Simulation summary

[rev-vdW-DF2] α-cristobalite SiO₂(101) with a single-silanol density of 4.9 nm⁻², band of the O-H stretch of OH bonded to Si (one mode per cell) at the reacting site before the step Si-O-H* + HfCl4 → Si-O-HfCl3* + HCl (earlier: SiCl4 binds at O-H and loses Cl as HCl, then H2O replaces the grafted group's Cl with OH, releasing HCl (three times)), cell area 1.6 nm² (remark: not checked against measurements): IR intensity per cell with the field normal to the surface = 73 km/mol